Formula; Symmetry; Case; Functional; Remark; Average electron effective mass [m_0]
magnesium orthogermanate (Mg2GeO4); Fd-3m; -; mBJ; -; 0.43
Cd5S2SeTe2; Cm; -; r²SCAN; -; 0.11
Sn2NiF6; P-3; sheet, 1 layer; HISS; -; 0.88
MgKSbBr5Cl; P1; -; OFR2; doubtful; 1.00
SrCaSb2O2Se3; Cm; -; r²SCAN; doubtful; 0.34
SnGeS2Se2; P21/m; sheet, 1 layer; EV93; doubtful; 0.40
Cu2SiSSe2; Cmc21; -; MS-PBEl; -; 0.17
Li2SrCaMg2Si2N6; C2; -; r²SCAN-L; doubtful; 1.04
K2Cs2TeSe; Imma; -; r²SCAN; -; 0.29
Pt4SrSb4P2; Cc; -; r²SCAN; doubtful: the gap is so narrow that the bands may be inverted; 0.26
LiRbH2BrCl3; P1; -; GGA-PBEsol; -; 0.44
Ta-Pt-In compound TaPtIn; F-43m; -; TASK; -; 0.24
CsZnInCl6 (cesium zinc indium chloride); P312; -; HSE; -; 0.65
Ti-Au-Al-Tl compound Ti4Au4AlTl3; P-43m; -; GGA-PBEsol; -; 0.62
HfSiGe5C7; Cm; -; GFN1-xTB (tight binding); -; 1.24
Sb2STe2; R-3m; -; r²SCAN+rVV10; doubtful: the gap is so narrow that the bands may be inverted; 0.08
ordered Hg0.2Zn0.8Te; R3m; -; r²SCAN; -; 0.08
silver aluminum selenide (AgAlSe2); Pna21; -; GGA-PBEsol; -; 0.12
calcite-type indium borate; -; -; r²SCAN; -; 0.44
Lu2Sc2InN5 (lutetium scandium indium nitride); C2; -; r²SCAN; doubtful; 0.39
Te2Se; R3m; -; vdW-DF-C09; -; 0.11
Zn3Mg3SeO5; R32; -; GGA-PBEsol; -; 0.18
Ag2GaAlO4; I-4; -; r²SCAN; -; 0.29
CdSn2I6 (cadmium tin iodide); C2/m; -; rVV10; -; 0.34